Computed values

CaFCl [#59], selenium substituting for chlorine (Se$_\text{Cl}$), under +1.2% of biaxial strain in the (100) plane, 12.5% Se / GGA-PBE / a-axis lattice constant: 3.912 Å / b-axis lattice constant: 3.952 Å / c-axis lattice parameter: 7.042 Å / average nearest-neighbor distance at the 13-coordinate dopant site: 3.217 Å / relative change in volume per atom: 0.891 %